First-principles data

## K$_{2}$Mn$_{3}$Te$_{4}$ (Ibam), at 300 K
r²SCAN+rVV10 results
frequency ω at which the normalized cumulative κ$_{L}$ of 100 nm grains reaches 50%: 34 cm^-1
frequency ω at which the normalized cumulative κ$_{L}$ of 100 nm grains reaches 90%: 96 cm^-1

## zinc selenite (P2$_{1}$/c), at 600 K
r²SCAN results
frequency ω at which the normalized cumulative κ$_{L}$ of 100 nm grains reaches 50%: 48 cm^-1
frequency ω at which the normalized cumulative κ$_{L}$ of 100 nm grains reaches 90%: 267 cm^-1

## Ti3Sn7O20 (Cmmm), at 600 K
r²SCAN results
frequency ω at which the normalized cumulative κ$_{L}$ of 100 nm grains reaches 50%: 104 cm^-1
frequency ω at which the normalized cumulative κ$_{L}$ of 100 nm grains reaches 90%: 255 cm^-1

## TiTa$_{2}$O$_{6}$ (P4$_{2}$/mnm), at 600 K
r²SCAN+U results
frequency ω at which the normalized cumulative κ$_{L}$ of 100 nm grains reaches 50%: 88 cm^-1
frequency ω at which the normalized cumulative κ$_{L}$ of 100 nm grains reaches 90%: 273 cm^-1

## La$_{2}$SnO$_{2}$S$_{3}$ (Pnma), at 300 K
r²SCAN results
frequency ω at which the normalized cumulative κ$_{L}$ of 100 nm grains reaches 50%: 72 cm^-1
frequency ω at which the normalized cumulative κ$_{L}$ of 100 nm grains reaches 90%: 342 cm^-1

## MnCr$_{2}$TeO$_{8}$ (Cmmm), at 600 K
r²SCAN+U results
frequency ω at which the normalized cumulative κ$_{L}$ of 100 nm grains reaches 50%: 140 cm^-1
frequency ω at which the normalized cumulative κ$_{L}$ of 100 nm grains reaches 90%: 340 cm^-1

## MgZrN2 (Pnma), at 300 K
r²SCAN results
frequency ω at which the normalized cumulative κ$_{L}$ of 100 nm grains reaches 50%: 115 cm^-1
frequency ω at which the normalized cumulative κ$_{L}$ of 100 nm grains reaches 90%: 280 cm^-1

## K$_{3}$BiSe$_{3}$ (P2$_{1}$3), at 300 K
r²SCAN+rVV10 results
frequency ω at which the normalized cumulative κ$_{L}$ of 100 nm grains reaches 50%: 23 cm^-1
frequency ω at which the normalized cumulative κ$_{L}$ of 100 nm grains reaches 90%: 68 cm^-1

## Bi3CoO7 (Ama2), at 600 K
r²SCAN+U results
frequency ω at which the normalized cumulative κ$_{L}$ of 100 nm grains reaches 50%: 46 cm^-1
frequency ω at which the normalized cumulative κ$_{L}$ of 100 nm grains reaches 90%: 247 cm^-1

## Al$_{2}$SnO$_{4}$F$_{2}$ (Pnma), at 300 K
r²SCAN results
frequency ω at which the normalized cumulative κ$_{L}$ of 100 nm grains reaches 50%: 91 cm^-1
frequency ω at which the normalized cumulative κ$_{L}$ of 100 nm grains reaches 90%: 322 cm^-1

## Ag$_{2}$Ta$_{4}$O$_{11}$ (R-3c), at 300 K
r²SCAN results
frequency ω at which the normalized cumulative κ$_{L}$ of 100 nm grains reaches 50%: 96 cm^-1
frequency ω at which the normalized cumulative κ$_{L}$ of 100 nm grains reaches 90%: 424 cm^-1

## Cu$_{2}$MgIn$_{2}$S$_{5}$ (Cm), at 300 K
r²SCAN results
frequency ω at which the normalized cumulative κ$_{L}$ of 100 nm grains reaches 50%: 44 cm^-1
frequency ω at which the normalized cumulative κ$_{L}$ of 100 nm grains reaches 90%: 93 cm^-1